Simulation summary

- tetragonal Zr2Al5Si (space group P-4m2), (1 0 1) surface plane: r2SCAN meta-GGA E_surf 1.64 J m-2
- cubic Sc2PtZn (space group Fm-3m): r2SCAN meta-GGA cell volume per atom 17.9 Å³/atom
- orthorhombic CsRbMgCd2Te4 (space group P2_12_12_1): r²SCAN+rVV10 theoretical density 4.44 g cm⁻³, formation energy with respect to competing phases 69 meV per atom, atomization energy per atom 2.69 eV atom⁻¹
- orthorhombic ZnBe2O3 (space group Cmc2_1), temperature: 300: Boltzmann equation in PET-MAD, on a structure that the potential relaxed and DFT didn't mean lattice thermal conductivity κL at room temperature (BTE, machine learning potential) 28.36 W m⁻¹ K⁻¹, largest principal value of the lattice thermal conductivity tensor at room temperature (machine learning interatomic potential, phonon BTE) 30.30 W m⁻¹ K⁻¹, phonon thermal conductivity κph in the direction where it is lowest, from the Boltzmann equation with an ML potential at room temperature 25.03 W m⁻¹ K⁻¹, lattice thermal conductivity anisotropy ratio κ_max/κ_min at room temperature (BTE, machine-learned potential) 1.21, average isotopically pure lattice thermal conductivity at room temperature (BTE, machine-learning potential) 29.73 W m⁻¹ K⁻¹, average fractional linewidth Γ/ω at room temperature from the phonon BTE with an ML potential 0.80 %
- tetragonal ThMnSbN (space group P4/nmm): r2SCAN meta-GGA theoretical density 8.22 g cm⁻³, atomization energy per atom 5.37 eV atom⁻¹
- cubic BaSrHgGe (space group F-43m), temperature: 300: Boltzmann equation in r²SCAN avg. lattice thermal conductivity (LTC) at room temperature with the r2SCAN meta-GGA 0.66 W m⁻¹ K⁻¹, smallest eigenvalue of the κL tensor at room temperature (r2SCAN-BTE) 0.66 W m⁻¹ K⁻¹, κL anisotropy (max/min) at room temperature from the r²SCAN phonon BTE 1.00, average phonon broadening relative to mode frequency at room temperature from the BTE with the r2SCAN functional 6.21 %, relative coherence contribution to the lattice thermal conductivity at room temperature (BTE, r2SCAN) 16.59 %
- triclinic Ba3Si6O7(CN2)2N4 (space group P1): PBE0 formation energy -1.86 eV atom⁻¹
- rhombohedral Na4LiAgAl2F12 (space group R3), (10-14) surface plane: r2SCAN meta-GGA E_surf 0.61 J m-2
- monoclinic Al2Si2O7 (space group C2/c): HSE06 hybrid DFT formation energy -3.02 eV atom⁻¹; vs measured: Al2Si2O7 (metakaolinite): formation enthalpy -792.7 kcal/mol (298 K)
- orthorhombic Si5As2 (space group Cmcm), (0 1 0) surface plane: r2SCAN meta-GGA E_surf 0.77 J m-2
- monoclinic gallium(II) telluride: AMSET without the carriers' screening of phonons (r²SCAN's bands fitted to HSE06's, with spin-orbit coupling) relative contribution of polar optical phonons to hole scattering in the pure crystal at 600 K 83 %, AMSET p-type PF_best/PF_worst at 600 K and the optimal doping for the best axis 9.1, AMSET best-axis power factor S²σ at optimal hole doping at 600 K 20.3 μW/(cm K²), p-type conductivity at p = 10¹⁹ cm⁻³ and 600 K (AMSET) 34 S/cm, AMSET carrier mobility at a p-type doping level of 10¹⁹ cm⁻³ and T = 600 K 21 cm² V⁻¹ s⁻¹
- triclinic In2Sb(PF6)2Cl3 (space group P1): r²SCAN+rVV10 cell volume per atom 19.7 Å³/atom
- tetragonal InSn3 (space group P-4m2), spin-orbit: if heavy: Eliashberg theory (on r²SCAN's linear response, with PBEsol's spin-orbit correction) clean-limit coherence length (r2SCAN, with any SOC correction) 1277 nm, product λ⟨ω²⟩ of EPC constant and mean square phonon frequency in r2SCAN, with any SOC correction 56 meV²
- orthorhombic LiCu2Sn (space group Pmmn): r2SCAN meta-GGA shear modulus μ 30 GPa, Young's modulus 79 GPa
- Ba4PdSb2 (space group I-42d), (100) surface: r2SCAN meta-GGA E_surf 0.46 J m-2
- rhombohedral ZnAs2Cl2 (space group R-3m): Meep, on r²SCAN with the gap of HSE06 WGP extinction ratio at 193 nm 33.3 dB, wire-grid transmittance T at λ = 193 nm 27 %
- orthorhombic molybdenum(VI) oxide (MoO3) (space group Pmc2_1): r2SCAN meta-GGA formation energy -2.06 eV atom⁻¹; vs measured: MoO3 (orthorhombic MoO3 type, Pnma): formation enthalpy -180.3 kcal/mol (298 K)
- hexagonal YAlSi (space group P6_3/mmc), (11-20) surface plane: r2SCAN meta-GGA work function φ 4.14 eV
- orthorhombic CuZnVO4 (space group Imma): r²SCAN+U Λ50 (r2SCAN+U phonon BTE, 300 K) 73.4 nm, r2SCAN+U BTE 4ph share of heat-carrying phonon scattering at room temperature 8.5 %
- tetragonal Mg2GaSbN4 (space group I-42m): r2SCAN meta-GGA theoretical density 4.80 g cm⁻³, formation energy with respect to competing phases 34 meV per atom, atomization energy per atom 4.02 eV atom⁻¹
- trigonal TmAgPo2 (space group P-3m1): HSE06 hybrid DFT (remark: 4f levels left out) computed bandgap energy 0.96 eV
- orthorhombic chromium trifluoride (CrF3) (space group Cmcm): r²SCAN+U magnetic moment per atom 0.00 Bohr magnetons per atom
- orthorhombic RaBeSiS4 (space group I222): r2SCAN meta-GGA bulk modulus K 36 GPa
- monoclinic W4SiO12 (space group C2/c), temperature: 300: Boltzmann equation in the hybrid HSE06 avg. phonon linewidth/frequency (300 K, BTE, HSE06) 2.46 %, κC/(κP + κC) at room temperature (phonon BTE, HSE06) 17.44 %
- PdPb3Bi2 (space group P4/mmm): optB86b-vdW cell volume per atom 27.7 Å³/atom
- SrBr2 (space group P4/n): HSE06 hybrid DFT computed bandgap energy 5.54 eV
- PbGdFeTiO6 (space group P21): r2SCAN meta-GGA formation energy -2.62 eV atom⁻¹
- Li4ScTi3O8 (space group P-4m2): r2SCAN meta-GGA formation energy -2.94 eV atom⁻¹
- hexagonal CsNbW2Se6 (space group P-62m), temperature: 600, bands: hse06, carriers: electrons, doping: 19: AMSET without the carriers' screening of phonons (r²SCAN's bands fitted to HSE06's, with spin-orbit coupling) n-type carrier mobility at 600 K computed with AMSET 25 cm² V⁻¹ s⁻¹, electron drift mobility along the second-best axis at T = 600 K from AMSET 38 cm² V⁻¹ s⁻¹, fraction of electron scattering due to polar phonons in the pure crystal at 600 K 89 %, 1/τ_POP (electrons, pure crystal, 600 K) 127.8 per ps, μe (n = 10¹⁹ cm⁻³, 600 K, AMSET) 21 cm² V⁻¹ s⁻¹, electrical conductivity at an electron concentration of 10¹⁹ cm⁻³ and 600 K (AMSET) 34 S/cm
- tetragonal Nb8Mo6O7 (space group P4/mmm): r²SCAN, with independent particles film extinction coefficient at 365 nm 2.66, film refractive index at 365 nm 2.86
- cadmium telluride (CdTe), temperature: 300: Boltzmann equation in r²SCAN+rVV10 κl,avg (300 K, phonon BTE, r2SCAN) 5.60 W m⁻¹ K⁻¹, smallest eigenvalue of the κL tensor at room temperature (r2SCAN-BTE) 5.60 W m⁻¹ K⁻¹, κL anisotropy (max/min) at room temperature from the r²SCAN phonon BTE 1.00, average frequency-normalised phonon broadening at room temperature from r2SCAN including dispersion interactions 2.7 %, relative coherence contribution to the lattice thermal conductivity at room temperature (BTE, r2SCAN) 1.59 %; vs measured: thermal conductivity 5.85 W/(m K) (sphalerite, 300 K)
- rhombohedral LiNiAl4As2 (space group R-3m), spin-orbit: if heavy: phonons alone in r²SCAN, at 300 K intrinsic (phonon-limited) resistivity ρ at room temperature 23.33 μΩ cm, electron mean free path λ at room temperature (r2SCAN, with any SOC correction) 15.1 nm